Compound  Symmetry  Case  Method  Remark  Result
clean Ru(0001)  -  surface Ru atom (bonded to H and 9 Ru, and to C of the adsorbate; level with the adsorbate-free surface's top heavy atom; one of 4 alike) beside intact adsorbed HfCp2Me2, surface coverage 0.99 nm⁻²  r2SCAN on r2SCAN+rVV10 geometries  partly dissociated, with a bond stretched by over 18%  ground-state partial charge on Ru from Bader analysis 0.03 e; Ru Bader charge (core-hole state, incl. hole charge) -0.25 e; peak-to-peak variation of the initial-state ruthenium 3d5/2 shift among like atoms 0.08 eV
gas-phase ion-pair formation e⁻ + BCl(NMe2) → BCl⁻ + NMe2⁺ (rearranged) + e⁻  -  -  r2SCAN-D4//ωB97X-D3(BJ)  not checked against measurements  thermochemical threshold E_th(0 K) 9.66 eV
near-interface Ga dangling bond backed by three N, SiO2 on the polar faces of GaN  -  0.7 Å into the GaN from interface 1, the Ga face, (0001), of GaN against SiO2, total charge 0, reaction: Ga• + H2S → Ga-SH + H  LC-ωPBE  one path at one site in one model; the dangling bond's spin starts on another atom; a route with other bond changes is lower; the released atom ends up bonded, not free; not checked against measurements  forward barrier height 1.77 eV; activation energy of the reverse reaction 1.16 eV
additional Pt atom in F-doped silica glass (SiOF) with 7% F  -  charge state q = +2, lowest-energy site per supercell, averaged over supercells  r2SCAN  the glass is a bond-switching model  electrons lost by Pt according to Bader charge analysis 0.97 e; total magnetization 0.0 Bohr magnetons
monoclinic hafnium oxide  P2_1/c  complex of sulfur on the oxygen site and zirconium on the hafnium site, charge -1, spin 1/2, on the O site with 3 Hf at a mean 2.08 Å, about C1 symmetry, nucleus: Hf with 7 O at 2.05 to 2.26 Å, 5.6 Å from the atom with the most spin  PBEsol on HSE06 geometries  hardly checked against measurements for such a metal; the isotropic part lacks core polarization  A_iso(¹⁷⁷Hf) 9.67 MHz; axial part (A∥ − A_iso)/2 of the ¹⁷⁷Hf hyperfine tensor -0.25 MHz
Cl-Si(100)(2×1) with one Si-Cl bond on each dimer atom  -  one impact of a neutral 75 eV Ar atom, normal incidence, aimed 0.1 Å from the highest Si atom, on a line passing 0.75 Å from an Cl 1.9 Å above the top and 0.10 Å from an Si at the top, slab at 0 K, depths below the host's highest atom, negative above it  r2SCAN molecular dynamics  one trajectory, not a mean  slab kinetic energy at 19.6 fs 26.94 eV; slab kinetic energy at 24.5 fs 38.28 eV; slab kinetic energy at 63.1 fs 49.45 eV; slab kinetic energy at 176 fs 14.98 eV; slab kinetic energy at 296 fs 14.81 eV; slab kinetic energy at 392 fs 16.85 eV
O₂Ge≡Ge• centre near the GeO2/Ge(001) interface, model 2  -  1.1 Å into the amorphous GeO2 from interface 1, total charge 0, reaction: Ge-H + HF → Ge-F + H2  HSE06 + transition-state theory with a kT/h prefactor  one path at one site in one model; not checked against measurements  log10 k_f (k_f in s⁻¹, ZPE-corrected) at 125 °C -6.9; log10 k_f (k_f in s⁻¹, ZPE-corrected) at 400 °C 1.4; log10 k_−1 (k_−1 in s⁻¹, reverse step, ZPE-corrected) at 125 °C -2.7; log10 k_−1 (k_−1 in s⁻¹, reverse step, ZPE-corrected) at 400 °C 3.9
Al–O bond cleavage in the aluminum silicate cluster model Al(OH)2(H2O)–OSi(OH)3 by HF with H3O⁺ in aqueous solution  -  3 extra explicit H2O, [preassociated etchant] = 1 M, via initial coordination of the entering group to the metal  r2SCAN-D4/SMD//B3LYP-D4  this method missed its lab check; includes the metal's uptake of water; the metal may hold too few waters; forms with a further bridge, which can be much lower, were left out  ΔG of the product complex vs. separated reactants (25 °C) -75.5 kJ/mol
a-SiO2 on a-InGaZnO4 (model 2)  -  Ga atom (bonded to 4 O at 1.80 to 1.89 Å; 3.4 Å from the defect's centre; 3.4 Å into the amorphous InGaZnO4 from the interface) at an O vacancy with added F (charge +1; 4.0 Å into the amorphous InGaZnO4 from the interface) in a stack  HSE06 ΔSCF  atoms' shifts narrowly missed their lab check; one small model of the interface; includes a wider rearrangement of the stack; atoms move off their sites  Ga 2p CLS vs. mean BE inside defect-free a-InGaZnO4 0.15 eV
amorphous InGaZnO4 slab bearing 6.9 OH per square nanometer of surface  -  loss peak (mostly the symmetric C-H stretch of CH2 bonded to C and N) in the infrared difference spectrum (after less before, reacting groups only, field normal to the surface, 20 cm-1 line width) of the step O-H* + O-SiH2(NEt2)* → (O)2SiH2* + HNEt2 (earlier: SiH2(NEt2)2 binds at O-H and loses NEt2 as HNEt2), cell area 1.2 nm²  r2SCAN+rVV10  not checked against measurements; one small patch, and a learned potential made the glass; the product may have lower forms  equivalent single-line IR intensity of the bleach (peak-height basis, per cell) 27 km/mol
a-Hf0.5Zr0.5O2 on a-SiO2  -  Hf atom (bonded to 6 O at 2.02 to 2.22 Å and 1 H at 2.20 Å; bonded to the added H; 3.4 Å into the amorphous Hf0.5Zr0.5O2 from the interface) at interstitial H (charge -2; spin moment 1 μB; 4.5 Å into the amorphous Hf0.5Zr0.5O2 from the interface) in a stack  PBEsol ΔSCF on HSE06 geometries  atoms' shifts narrowly missed their lab check; one small model of the interface; the mean of any spin-split line; includes a wider rearrangement of the stack; includes a move of the unpaired electrons, which photoemission may not show; the frozen core made Hf's shifts 21% too large in test molecules  defect-induced shift in the Hf 4f binding energy of the same atom -0.79 eV
gallium zinc oxide (amorphous, 2 Ga per 1 Zn)  -  O atom (bonded to 1 Ga and 2 Zn at 1.82 to 2.00 Å), non-defective cell, melt-quench realization 7  r2SCAN with semicore states  such values missed their lab check; a learned potential made the glass  electric quadrupole coupling constant C_Q of the O-17 nucleus -3.69 MHz
reaction SiH3CH3* → CH3* + SiH3* on Si-terminated NbSi2(10-12) precovered with 7.8 CH3 per nm²  -  surface cell area 1.53 nm²  r2SCAN+rVV10//rev-vdW-DF2  the same calculation in rev-vdW-DF2 missed its lab check on clean surfaces' barriers; the barrier may be far too high, as the path may not begin at the reactant's lowest pose; the surface itself rearranges; the layer rearranges into a higher form than its reference, and a lower one may exist; may include a further rebuilding of the surface; only an estimate, as no saddle converged  transition-state level on the energy profile, with the gas-phase reactant as zero 1.19 eV
H3PO4-aided attack of water that breaks the Ge–Ge bond of the Ge cluster model Ge(GeH3)2(OH)-GeH3 in the aqueous phase  -  adduct-free direct pathway, 1 M etchant, 3 added explicit waters  LC-ωPBE-D3(BJ)/SMD//B3LYP-D4  this method missed its lab check  ΔG(separated reactants → reactant complex) at 25 °C 19.3 kJ/mol; ΔG_TS1 relative to infinitely separated reactants (Ge-O made, Ge-Ge broken, 2 H transferred), 25 °C 155.4 kJ/mol; G_rel of the intermediate after bond scission and attachment of a new group to the center (25 °C, reference: separated reactants) 151.5 kJ/mol; ΔG of the product complex vs. separated reactants (25 °C) 14.3 kJ/mol
reaction Ni(tmeda)Cl2* → NiCl2* + tmeda* on Al/Ni-terminated NiAl(110) precovered with 7.3 CH3 per nm²  -  1.64 nm² cell, tmeda: tetramethylethylenediamine  rev-vdW-DF2  this method missed its lab check on clean surfaces' barriers; the clean surface's value is doubtful; DFT didn't follow the whole path; it binds differently on the clean surface  transition-state energy relative to that on the clean surface, both referenced to the gas phase 0.82 eV
the reaction CH3CH2OH* → CH3CHOH* + H* on Mo(110) precovered with 8.9 Cl per nm²  -  1.12 nm² cell  harmonic transition-state theory on RPBE//rev-vdW-DF2  the layer rearranges into a higher form than its reference, and a lower one may exist; only an estimate, as no saddle converged  log₁₀ of the reaction probability per gas-surface collision at 300 °C, without blocking by the layer -28.4